DFT results

## WMo$_{2}$ (space group #164), biaxial ε$_{∥}$ = -0.5%, (0001) plane
r2SCAN results
remark: without LO-TO splitting
top optical phonon: 246 cm⁻¹

## ordered CsCl$_{0.25}$Br$_{0.75}$ (space group #65)
PBE results
calculated smallest direct gap: 4.372 eV